Calculated properties

We ran r2SCAN+rVV10 on Cr3Se4 (space group P-3m1) and found that its magnetic moment is 1.43 μB per atom. When CsH2I (space group Pmmn) is calculated with r2SCAN+rVV10, the electron effective mass along the c axis is 0.63 m_e, the electron effective mass along [100] is 1.4 m_e and the me*[010] is 1.6 m_e. When Y2Fe2Rh2IrB4 (space group Fmmm) is calculated with r2SCAN + spin-orbit coupling, the Fe orbital moment for magnetization along the a axis is 0.014 Bohr magnetons and the iron orbital moment m_orb for S ∥ c is 0.025 Bohr magnetons. When Mg2AgAu (space group Fm-3m) is calculated with r2SCAN meta-GGA, the ε1 at 633 nm is -16 and the absorptive part ε2 of the complex permittivity for 633 nm light is 24.